DFT results

compound  space group  theory  remark  E_mix (ref. TiCo and MnCo, both Pm3̄m) [meV per atom]
TiMnCo₂  P4/mmm, No. 123  DFT (r2SCAN)  doubtful: the cell and its end members may not have kept one structure  -115.2